First-principles data

Q: What does r2SCAN give for orthorhombic SnO2 (space group Pbcn, No. 60)?
A: The calculated energy band gap is 1.95 eV.
As measured, SnO2 (phase not stated) has a band gap of 3.6 eV (macroscopic bulk).

Q: What does r2SCAN give for orthorhombic VP2O7 (space group I212121, No. 24)?
A: The formation energy from the elements is -2.40 eV per atom.

Task: estimate the r²SCAN+U result for orthorhombic BiNi2O6P (space group Cmcm, No. 63).
Answer: formation energy from the elements -1.77 eV per atom

Task: estimate the r²SCAN+rVV10 result for rhombohedral Mn3Y2Te3O18 (space group R32, No. 155) (remark: the magnetic order is undecided).
Answer: site magnetic moment (max.) 2.44 μ_B, magnetization 0.11 T and energy of the lowest non-ferromagnetic order relative to the ferromagnetic state -3 meV per magnetic atom

Q: What does r²SCAN, against HSE06's band edges give for a Pb atom occupying a Bi lattice site (Pb_Bi) in rhombohedral Bi6SeO12 (space group R-3, No. 148)?
A: The depth of the donor charge transition level from the CBM is 1.88 eV, the deepest defect level measured from the nearest band edge is 1.15 eV and the dopant acceptor ionization energy E_A − E_V is 1.15 eV.

Task: estimate the r²SCAN+D4 result for trigonal Y4Rh3O6H2Se2S2 (space group P-3m1, No. 164).
Answer: magnetization M 0.00 μB per atom

Q: What does r2SCAN give for cubic LiCs2PO4 (space group F-43m, No. 216)?
A: The elastic shear modulus is 24 GPa and the Young's modulus (Y) is 62 GPa.

Task: estimate the r2SCAN result for a (0001) slab of rhombohedral ThLaB4C2 (space group R-3m, No. 166).
Answer: surface formation energy 1.65 J/m2

Q: What does r²SCAN+rVV10 give for wurtzite-derived MoZn3N4?
A: The density is 6.01 g cm⁻³, the E_hull (compound itself excluded from the hull) is -115 meV per atom and the cohesive energy is 4.16 eV per atom.

Q: What does r²SCAN+U give for monoclinic Ni3SiO5 (space group C2/m, No. 12)?
A: The site magnetic moment (max.) is 1.70 μ_B, the magnetization is 0.00 T and the energy of the lowest non-ferromagnetic order relative to the ferromagnetic state is -65 meV per magnetic atom.

Task: estimate the HSE06 result for SrMgSbBr (space group R-3m).
Answer: hole Fermi surface complexity factor (HSE06) 2.1, hole mass m_h along the lowest-mass direction with the HSE06 hybrid functional 0.33 mₑ, HSE06 minimum direct VB1–VB2 splitting near the VBM 0.25 eV, assured hole Fermi surface complexity factor (HSE06) 2.1 and assured valence-band density of states effective mass at the HSE06 level 0.81 mₑ

Q: What does BEEF-vdW, on RPBE's structures give for the (111) surface of YAgSn2 (space group P4/mmm) (slab: large)?
A: The adsorption energy ΔE_H calculated with the BEEF-vdW functional is 0.16 eV, the ΔE_CO* (BEEF-vdW) is -0.83 eV and the ΔΔE_ads(H − CO) from DFT with BEEF-vdW is 0.99 eV.

Q: What does r²SCAN+rVV10 give for cubic AcP (space group Fm-3m, No. 225)?
A: The formation energy from the elements is -1.75 eV per atom.

Task: estimate the r²SCAN+rVV10 result for rhombohedral Cd2P2Se6 (space group R-3, No. 148).
Answer: formation energy from the elements -0.41 eV per atom

Task: estimate the r2SCAN result for monoclinic Zr7Zn2N10 (space group C2/m, No. 12).
Answer: magnetization M 0.00 μB per atom

Q: What does r2SCAN give for a (2 1 0) slab of orthorhombic ZnSiP2 (space group Pna21, No. 33) (remark: may be polar)?
A: The surface formation energy is 0.92 J/m2.

Task: estimate the r²SCAN0 result for InTiMo2O6 (space group Amm2).
Answer: site magnetic moment (max.) 0.20 μ_B and magnetization 0.08 T

Task: estimate the r²SCAN+U result for orthorhombic MoInO4 (space group Cmmm, No. 65).
Answer: formation energy from the elements -1.96 eV per atom

Task: estimate the r²SCAN+D4 result for orthorhombic MoTaTe4 (space group Pmma, No. 51).
Answer: elongation of the equilibrium crystal shape 1.09, percentage of total facet area from the dominant form in the equilibrium morphology 59 % and average surface energy of the equilibrium crystal shape 0.35 J/m2

Task: estimate the r²SCAN+U+rVV10 result for triclinic FeHS2O8 (space group P1, No. 1).
Answer: site magnetic moment (max.) 4.04 μ_B, magnetization 0.00 T and energy of the lowest non-ferromagnetic order relative to the ferromagnetic state -5.1 meV per magnetic atom

Task: estimate the HSE06 result for cubic Sc5La3O12 (space group Ia-3d, No. 230).
Answer: magnetization M 0.00 μB per atom

Q: What does RPBE give for the (013) surface of Fe3Al3Si2 (space group Pnna)?
A: The energy of nitrogen adsorption with the revised Perdew–Burke–Ernzerhof (RPBE) functional is -0.51 eV.

Q: What does r2SCAN give for a (1 0 0) slab of orthorhombic Ti3ZrO8 (space group Pca21, No. 29) (remark: with the H2O split)?
A: The E_ads(H2O) on a metal or metalloid ion is -2.28 eV.

Q: What does HSE06 give for monoclinic CaMg2Mn2C5N10 (space group C2/m, No. 12)?
A: The calculated energy band gap is 3.85 eV.

Task: estimate the r2SCAN result for monoclinic Fe16MgSr16Ba7N32 (space group Pm, No. 6).
Answer: V/N 18.7 Å^3/atom

Q: What does HSEsol give for triclinic InMg11Se8S4 (space group P1, No. 1) (no spin)?
A: The formation energy from the elements is -1.35 eV per atom.

Q: What does r2SCAN give for a (0 1 0) slab of monoclinic Ga2MgTe4 (space group Pc, No. 7)?
A: The ionization potential is 5.49 eV.

Task: estimate the r2SCAN result for a (0 2 1) slab of monoclinic CaSi4O9 (space group C2, No. 5) (remark: perhaps lowered by a distortion).
Answer: surface formation energy 1.68 J/m2

Q: What does r2SCAN give for hexagonal Al3Ca (space group P63/mmc, No. 194)?
A: The magnetization M is 0.00 μB per atom.

Q: What does a learned potential, in random cells that it relaxed and DFT didn't give for monoclinic TaZrCaNaO6 (space group P21, No. 4) (pair: Ta Zr)?
A: The ordering energy from a machine-learning potential, with cells relaxed by the potential rather than by DFT is 11 meV per atom.

Q: What does r²SCAN+rVV10 give for MgZn2BeTe4 (space group Pmn21)?
A: The V/N is 27.9 Å^3/atom.

Q: What does r²SCAN+D4 give for the (21-30) surface of Al2TaS6 (space group P-31m)?
A: The surface formation energy is 0.22 J/m2.